Calculated properties

When ordered TaW₀.₅Mo₀.₅ (P4/mmm, #123) is calculated with LAK, the ΔEf is -0.13 eV per atom.
We ran vdW-DF-cx on ordered Hf₀.₅Zr₁.₅Cu (P4mm, #99) and found that its ΔEf is -0.15 eV per atom.
We ran r²SCAN+SOC on Ga₃Bi₃TeSe₅ (Cm, #8) (remark: doubtful: it includes the strain energy of another functional's geometry) and found that its ΔEf is -0.26 eV per atom.
When In₂SbTe (P4/mmm, #123) is calculated with HSE06 hybrid DFT (remark: doubtful: it includes the strain energy of another functional's geometry), the ΔEf is -0.21 eV per atom.
We ran DFT (PBEsol) on Ba₃W₂N₆ (I4/mmm, #139) and found that its ΔEf is -0.91 eV per atom.
We ran PET-OMat-S (machine-learned potential) on ordered Ga₀.₅Al₀.₅Bi (I-42d, #122) and found that its ΔEf is 0.08 eV per atom.
When TiMo₂Si₆ (C222, #21) is calculated with DFT (PBEsol), the ΔEf is -0.61 eV per atom.
We ran SOGGA on Al₂Se₃ (aluminium selenide) (Cc, #9) and found that its ΔEf is -0.74 eV per atom. When Al2Se3 (Cc) is measured, the formation enthalpy is -566.9 kJ/mol, or -1.175 eV/atom (monoclinic, 298.15 K).
When TiPSe (Immm, #71) is calculated with PET-OMat-S (machine-learned potential), the ΔEf is -0.89 eV per atom.
We ran r²SCAN+D3(BJ) on MgZn₂Sc₂O₆ (R3m, #160) (remark: doubtful: it includes the strain energy of another functional's geometry) and found that its ΔEf is -2.82 eV per atom.
When ZrGe (zirconium monogermanide) (Cmcm, #63) is calculated with MACE-MPA-0 (machine-learned potential), the ΔEf is -0.83 eV per atom.
When SrTa2O6 (C2/m) is calculated with r²SCAN+D3(BJ), the ΔEf is -3.25 eV per atom.
We ran r²SCAN+D4 on BiSb₃Te₆ (Pm, #6) and found that its ΔEf is -0.17 eV per atom.
We ran r2SCAN meta-GGA on MgRuGa (Cmcm) and found that its ΔEf is -0.27 eV per atom.
When GeSi9C2 (Pmm2) is calculated with revTPSS (remark: doubtful: it includes the strain energy of another functional's geometry), the ΔEf is 0.17 eV per atom.
When ordered HgSe₀.₂₅S₀.₇₅ (Amm2, #38) is calculated with DFT (PBEsol), the ΔEf is -0.17 eV per atom.